Computed values

Crystal & Symmetry & Case & Method & Formation energy [eV atom⁻¹] & observed \\
\hline
Al$_2$In$_4$P$_8$SiZn & P2 & - & r²SCAN+rVV10 & -0.43 & - \\
thallium hafnium zirconium nitride TlHf$_4$Zr$_2$N$_7$ & R$\bar{3}$m & - & r2SCAN & -1.69 & - \\
BeSi16C13N2 & Pm & - & r2SCAN & -0.21 & - \\
silver antimonide Ag$_3$Sb & P6$_3$/mmc & - & r2SCAN & 0.05 & Ag3Sb (phase not stated): formation enthalpy = -23 kJ/mol (298 K) \\
Ge$_9$O$_{24}$Sn$_7$ & R3 & - & r2SCAN & -1.63 & - \\
lanthanum gallium oxide La$_4$Ga$_2$O & I4/mmm & - & r²SCAN+rVV10 & -1.24 & - \\
La3Ni2Cu9 & Immm & - & r2SCAN & -0.14 & - \\
CsLaTe2 & R-3m & - & r²SCAN+rVV10 & -1.76 & - \\
intermetallic CoNi$_{15}$Cu$_4$ & Cmme & - & r2SCAN & 0.03 & - \\
copper indium hafnium sulfide CuInHfS$_4$ & Imma & - & r²SCAN+rVV10 & -1.12 & - \\
Al$_{15}$GeS$_{16}$Te$_8$ & Cm & - & r²SCAN+rVV10 & -0.95 & - \\
cobalt antimonide Co$_{10}$Sb$_3$ & P6$_3$/mmc & - & r2SCAN & 0.14 & - \\
Mg2SnO4 & P4122 & - & r²SCAN+rVV10 & -2.57 & - \\
aluminum orthoarsenate & I4$_1$md & - & r²SCAN+rVV10 & -2.23 & AlAsO4 (P3121): formation enthalpy = -1431.1 kJ/mol, or -2.4721 eV/atom (298.15 K) \\
calcium gallium phosphide Ca$_3$Ga$_2$P$_4$ & Pnnm & - & r2SCAN & -1.05 & - \\
B$_6$CNi$_{20}$Ti$_3$ & Imm2 & without spin polarization & r2SCAN & -0.30 & - \\